| compound | symmetry | case | theory | result | measured |
|---|---|---|---|---|---|
| hexagonal LuMnC$_{2}$ | P6$_{3}$/mmc, hexagonal | - | PBEsol | energy of formation -0.30 eV/atom | - |
| EuGe2-type strontium digermanide | - | (01$\bar{1}$1) surface | r2SCAN | work function 3.72 eV | - |
| hexagonal Ti$_{2}$W$_{2}$PtC$_{3}$ | P6$_{3}$/mmc, hexagonal | - | PBEsol | volume 11.4 Å³/atom | - |
| orthorhombic BiCo$_{2}$GaO$_{5}$ | Pca2$_{1}$, orthorhombic | - | r²SCAN+U+rVV10 | volume 14.1 Å³/atom | - |
| monoclinic YAl$_{3}$O$_{6}$ | P2$_{1}$/c, monoclinic | no spin | r2SCAN | energy of formation -3.44 eV/atom | - |
| W5MnIr6 | Pmm2 | - | r2SCAN | density 19.98 g/cm³; energy above competing phases 37 meV/atom; cohesive energy 7.44 eV/atom; states at Fermi level 0.51 per eV per atom | - |
| tetragonal ordered Sn$_{0.8}$Si$_{0.2}$ | I4$_{1}$/a, tetragonal | - | r2SCAN | energy of formation 0.07 eV/atom | - |
| tetragonal germanium | I4$_{1}$/a, tetragonal | (112) surface | r2SCAN | surface energy 0.79 J/m2 | Ge (Fd-3m): surface energy = 1.06 J/m² ({111} implied) |